DFT results

## Ta (Im-3m, no. 229), I randomly substituted for Ta, N_defects/N_sites = 3.0/100
PBEsol results
typical dNN(I–I): 4.83 Å
typical distance d(I–Ta) to the closest Ta atom: 2.84 Å
typical dNN(Ta–Ta): 2.80 Å

## 5-layer stack of InSe in AbbA BccB CaaC AbbA CaaC stacking, stacking order: bottom → top, anions: uppercase
rev-vdW-DF2 with spin-orbit coupling results
remark: not checked against measurements
conduction band edge at Γ with respect to the vacuum level above the slab: -5.062 eV
wavefunction weight on layer 1 from the bottom at the conduction band edge Ec: 16 %
wavefunction weight on layer 2 from the bottom at the conduction band edge Ec: 20 %
wavefunction weight on layer 3 from the bottom at the conduction band edge Ec: 23 %
wavefunction weight on layer 4 from the bottom at the conduction band edge Ec: 23 %
wavefunction weight on layer 5 from the bottom at the conduction band edge Ec: 18 %

## RuF5* → RuF4* + F* on Ru(0001) precovered with 11.8 Si/nm², cell cross-section 1.02 nm^2
rev-vdW-DF2 results
remark: this method missed its lab check on clean surfaces' barriers; the layer has a lower arrangement that the search missed; an earlier saddle may be higher; a reactant or product has no intact minimum; further bonds break past the saddle; it binds differently on the clean surface
change in apparent activation energy relative to the clean surface, both measured from the gas phase: -0.44 eV

## hexagonal La2O3 (P-3m1), Al on La's site next to Y on La's site, charge -1, spin 1/2, about Cs symmetry, nucleus: La with 7 O at 2.34 to 2.74 Å, 6.64 Å from the atom with the most spin, mean of 2 alike
DD-PBE0 on HSE06 geometries results
remark: the isotropic part lacks core polarization
isotropic hyperfine constant a_iso of ¹³⁹La: 14.8 MHz
axial component T of the ¹³⁹La A-tensor (A∥ = a_iso + 2T): -0.24 MHz

## amorphous gallium zinc oxide with an atomic Ga:Zn ratio of 1:1, Ga atom (bonded to 4 O; 3.82 Å from the defect) at interstitial H (charge +1; as a hydroxyl; nearest metals Zn at 2.3 Å, Ga at 2.6 Å, Ga at 2.6 Å, Zn at 2.6 Å and Zn at 2.7 Å)
HSE06 on r²SCAN geometries results
remark: such values missed their lab check; a learned potential made the glass
⁷¹Ga quadrupolar coupling constant C_Q: -23.1 MHz

## the aqueous cleavage of the Ti-O bond of Ti(OH)3-OTi(OH)3 (a cluster model of TiO2) by HF, 3 further explicit waters, etchant at 1 mol/L, a path on which the metal first binds the new group
PBE0-D3(BJ)/SMD//B3LYP-D4 results
remark: this method missed its lab check; includes the metal's uptake of water; the metal may hold too few waters; forms with a further bridge, which can be much lower, were left out
reactant-complex free energy at 25 °C, referenced to the free reactants: 1.1 kJ/mol
G(TS1) − G(separated reactants) for Ti–F bond formation with H transfer at 25 °C: 16.6 kJ/mol
Gibbs free energy change from the separated reactants to the bond-intact intermediate bearing a new non-water ligand on the metal center at 25 °C: -26.0 kJ/mol
G(TS2) − G(separated reactants) for the Ti–O bond-breaking step at 25 °C: 27.2 kJ/mol
Gibbs free energy of the product complex relative to the separated reactants at 25 °C: 14.6 kJ/mol

## transition state of the gas-phase protolysis Mo((CH3)3CN)2(N(CH3)2)2 + CH3CH(CH3)OH → Mo(CH3CH(CH3)O)((CH3)3CN)2(N(CH3)2) + HN(CH3)2, singlet PES
ωB97X-D3(BJ) results
abs(ν_imag): 441 cm-1
sum of Hirshfeld charges on the atoms of the first reactant: 0.02 e

## ordered Hf0.5Zr0.5O2 (Pc, no. 7), complex of a tungsten substitutional on hafnium and an oxygen vacancy, ordered alloy, lowest-energy configuration for each charge state
HSE06 results
remark: the spin is unsure; the supercell may bias an open shell's anisotropy; its two charges lie on unlike sites or axes; not checked against measurements
defect level E(+3/+2) − Ev, hydrostatic strain with ΔV/V₀ = -1.5%: 3.149 eV
defect level E(+3/+2) − Ev, hydrostatic strain with ΔV/V₀ = +1.5%: 3.299 eV
ε(+3/+2) − E_VBM at -2% biaxial (001) strain: 3.079 eV
Fermi level above EV at which the stable charge state changes between +3 and +2, at -1% strain under uniaxial stress along [100]: 3.195 eV
Fermi level above EV at which the stable charge state changes between +3 and +2, at +1% strain under uniaxial stress along [100]: 3.258 eV

## perovskite BaZrO3 with 1 Ga for Zr and 1 interstitial H in 8 formula units, lowest arrangement found, stress-free, space group Pm
r²SCAN+rVV10 results
remark: not checked against measurements; its symmetry isn't settled
largest O displacement magnitude u_max from ideal positions: 0.22 Å
average H bond length: 0.982 Å
shortest bond distance involving hydrogen: 0.982 Å
effective coordination number (ECoN) of H: 1

## Ni3Si (Pm-3m), Mo migration by the interstitial mechanism
r2SCAN results
remark: not checked against measurements
migration energy for three-dimensional diffusion: 1.64 eV
solution energy at the highest saddle point, relative to bulk Mo: 6.62 eV

## α-cristobalite SiO2(101) surface with a coverage of 4.9 F/nm², etch step (*O)2SiF2 + ClF3(g) → (*O)SiF3 + *OClF2 (ClF3 breaking the Si-O back bond; once the site has reacted with 1 HF), supercell cross-section 1.63 nm²
r²SCAN+rVV10 results
theoretical thin-slab energy gap with the products still on the surface, taking surface states into account: 3.69 eV

## cubic (zinc-blende) ZnS(110) with one H2S per top Zn, 1/3 dissociated as SH + H, etch step *Zn + *SH + HF(g) + HF(g) → *Zn-F + HF(g) + H2S(g) (HF turning SH into H2S, with a second HF as the proton's relay), 1.22 nm^2 surface supercell
ωB97M-V//r²SCAN+rVV10 results
remark: not checked against measurements; a better way to the gas may need less; a lower path may exist; other bonds change too; the products lie above the transition state; the reference surface relaxed to a lower form; the saddle covers only part of the step
overall energy barrier, desorption included (largest energy rise from any state to any later state): 1.78 eV